First-principles data

[constrained RPA (on r2SCAN's bands without spin)] Rb₂VO₈P₂ (Pnma, No. 62): ratio of the cost of moving an electron between two ions to its orbitals' spread by hopping = 42.49, ratio U/W of the frontier d bands by constrained RPA = 39.85, repulsion U in the frontier d bands by constrained RPA = 5.5 eV
[r2SCAN] Ga₈Pt₃Np₃ (Immm, No. 71): density = 11.87 g/cm³, cohesive energy = 4.45 eV/atom, states at Fermi level = 0.365 per eV per atom
[r2SCAN+rVV10] costibite (CoSbS): energy of formation = -0.39 eV/atom
[DD-r2SCANH with spin-orbit coupling] SrLiH₃ (P3̄m1, No. 164): calculated band gap = 4.00 eV
[r2SCAN+rVV10] SrNa₂Se₂ (P3̄m1, No. 164), gap: G0W0, wavelength: 589, thickness: 500: calculated Kane energy of the transition across the least direct gap = 9.37 eV
[r2SCAN] Nb₃Ge₂ (P4/mbm, No. 127): calculated band gap = 0.00 eV
[r2SCAN] SnCrAgS₄ (Imma, No. 74): volume = 20.6 Å³/atom
[r2SCAN] NbRbBr₃ (P6₃/mmc, No. 194): volume = 31.1 Å³/atom